First-principles data

trigonal Pb3Hf2ZrO9 (space group P3m1, trigonal)
functional: PBEsol
bulk modulus K: 137 GPa

Tl2MoO2S2 (space group C2/c)
functional: HSE06
remark: without LO-TO splitting
highest Γ-point phonon frequency: 903 1/cm

rhombohedral Ga3BP4 (space group R3m, rhombohedral)
functional: evGW0@r²SCAN
calculated bandgap energy: 1.69 eV

wurtzite ZnTe, +3% equibiaxial strain in (11-20)
functional: HSE06
lowest Γ-point phonon frequency excluding acoustic modes (imaginary reported as negative): 45.39 1/cm

cubic ScZn5 (space group F-43m, cubic)
functional: r2SCAN
E_form: -0.13 eV per atom

rhombohedral CdIn2GeO6 (space group R-3, rhombohedral)
functional: mBJ
calculated bandgap energy: 2.96 eV

hexagonal TiIrGe (space group P-6m2, hexagonal)
functional: PET-OMat-S (machine-learned potential)
remark: without LO-TO splitting
highest Γ-point phonon frequency: 256 1/cm

cubic Ba2AlNbO6 (space group Fm-3m, cubic)
functional: r2SCAN
remark: without LO-TO splitting
highest Γ-point phonon frequency: 761 1/cm

2H-WS2 (space group P63/mmc, hexagonal), strained +4.5% in shear between [0001] and [1-100]
functional: rVV10
lowest Γ-point phonon frequency excluding acoustic modes (imaginary reported as negative): 19.77 1/cm

tetragonal MgTaN2 (space group I41/amd, tetragonal)
functional: TM
calculated bandgap energy: 0.00 eV

orthorhombic Nb5V (space group Cmmm, orthorhombic)
functional: HSE06
cell volume per atom: 17.1 Å3/atom

monoclinic LiCu2VSe3S (space group Cm, monoclinic)
functional: r2SCAN
remark: doubtful
harmonic average of the effective mass of holes over crystal directions: 0.747 mₑ

cubic CsVCl6 (space group F-43m, cubic)
functional: AM05
conduction-band effective mass: 3.33 mₑ

rhombohedral Au6As2O6SeS (space group R3, rhombohedral)
functional: HISS+SOC
cell volume per atom: 19.3 Å3/atom

La2Si2O7 (space group C2/m)
functional: r²SCAN+D3(BJ)-ATM
remark: without LO-TO splitting
highest Γ-point phonon frequency: 1025 1/cm

Sn2Zn2SeTe3 (space group R3m)
functional: r²SCAN+rVV10
mass per unit volume: 6.036 g/cc
mean NN distance: 2.757 Å
unit cell dimension a: 4.242 Å
c: 43.97 Å
average nearest-neighbor distance at the 6-coordinate Zn site: 3.000 Å

FeB-type HfSi (space group Pnma)
functional: r2SCAN
lowest Γ-point phonon frequency excluding acoustic modes (imaginary reported as negative): 110.2 1/cm

tetragonal ordered In0.6Al0.4As (space group I-4m2, tetragonal)
functional: r2SCAN
bulk modulus K: 65 GPa

tetragonal SrTaNO2 (space group P4mm, tetragonal)
functional: SevenNet-l3i5 (machine-learned potential)
C44: 82.85 GPa
VRH Poisson's ratio: 0.264
longitudinal wave speed cL in a polycrystal: 5.549 km s⁻¹
isotropic aggregate VS: 3.143 km s⁻¹
Debye temperature from elastic constants: 434.6 K

orthorhombic FrNiH (space group Cmcm, orthorhombic)
functional: r²SCAN+rVV10
DOS near EF (about ±0.2 eV): 0.369 states/eV per atom

cubic AuSnBi (space group F-43m, cubic)
functional: PBEsol
DOS near EF (about ±0.2 eV): 0.377 states/eV per atom
average Fermi velocity: 7.637 10⁵ m/s

trigonal ReWSe2Te2 (space group P3m1, trigonal)
functional: SCAN
DOS near EF (about ±0.2 eV): 0.342 states/eV per atom
spin polarization around the Fermi energy: 81.32 %
largest on-site spin moment: 0.915 μB

tetragonal Zr4TiNb3Ge4 (space group I-42m, tetragonal)
functional: PBEsol+DMFT
calculated bandgap energy: 0.00 eV

CaMg2Al2Se6 (space group P1)
functional: optPBE-vdW
harmonic average of the effective mass of holes over crystal directions: 1.515 mₑ

tetragonal Cs2SbOF5 (space group I4mm, tetragonal)
functional: HSE06
calculated lowest direct bandgap: 5.056 eV

LuLi2GaS4 (space group I-4)
functional: PBEsol
Debye temperature from elastic constants: 221.9 K

rhombohedral ordered Ga0.4Al0.6Sb (space group R3m, rhombohedral), under 4 GPa
functional: LDA
calculated bandgap energy: 0.83 eV

monoclinic K2Na2SnO4 (space group C2/m, monoclinic)
functional: evGW0@r²SCAN
calculated lowest direct bandgap: 2.939 eV

La10CuAu (space group I4/mmm)
functional: PET-OMat-S (machine-learned potential)
lowest Γ-point phonon frequency excluding acoustic modes (imaginary reported as negative): 37.13 1/cm

monoclinic RbBe2F5 (space group C2, monoclinic), strained +6.75% in shear between [001] and [010]
functional: PET-OMAD-S (machine-learned potential)
energy difference ΔE with respect to the unstrained lattice: 2.662 meV/atom
shearing stress: 0.878 GPa

γ′-Ni3Al (space group Pm-3m, cubic), +2.4% equibiaxial strain in (110)
functional: WC
remark: doubtful: the smearing may have much effect on the result
net magnetization: 0.16 μ_B/atom
experiment: unstrained Ni3Al (Pm-3m): saturation moment per atom 0.0563 μB (magnetization measurement)

orthorhombic ordered Sn0.375Ge0.625 (space group Amm2, orthorhombic)
functional: r2SCAN
cell volume per atom: 27.4 Å3/atom